{"compound": "reaction Al(CH3)3* → Al(CH3)2* + CH3* on Al-terminated θ-CuAl2(001) precovered with 2.2 dmap per nm²", "system": "1.83 nm² cell, dmap: 1-dimethylamino-2-propoxide", "method": "RPBE//rev-vdW-DF2", "remark": "the surface itself rearranges; the layer rearranges into a higher form than its reference, and a lower one may exist; getting through the layer probably has a higher barrier", "Ea of the reverse step, with the products adsorbed apart as the reference [eV]": 0.20}
{"compound": "Hf", "space_group": "P63/mmc, No. 194", "system": "vacancy-assisted lanthanum migration, on Hf's site, paired with a vacancy of Hf", "method": "r2SCAN meta-GGA", "remark": "not checked against measurements", "barrier to long-range 3D migration [eV]": 1.29, "highest saddle-point energy for solute jumps, relative to the most stable solute–vacancy pair [eV]": 0.12, "solute–vacancy binding enthalpy at 0 K (positive when the pair is bound) [eV]": 0.62}
{"compound": "HfO2:Ba (Pca2₁, 6.25% cation-site substitution, 3.12% of O sites vacant for charge balance)", "system": "clamped to the polar phase's (001) plane at 0% biaxial strain, in its own lowest orientation, one quasi-random Hf30Ba2O62 cell", "method": "HSE06 on r2SCAN+rVV10 geometries", "remark": "not checked against measurements", "highest occupied state relative to that of the polar Pca2_1 film (anion alignment) [eV]": 0.00, "E_CBM − E_CBM(polar Pca21 film), aligned at the anions [eV]": 0.00}
{"compound": "monoclinic ZrO2", "space_group": "P21/c, No. 14", "system": "scandium substituting for zirconium (ScZr), charge 0, spin 1/2, about C1 symmetry, nucleus: Zr with 7 O at 2.05 to 2.26 Å, 2.26 Å from the atom with the most spin", "method": "PBEsol on HSE06 geometries", "remark": "a lower, rearranged state exists", "CQ(⁹¹Zr) [MHz]": -28.2, "site spin magnetisation (Voronoi-cell integration) [electrons]": -0.011}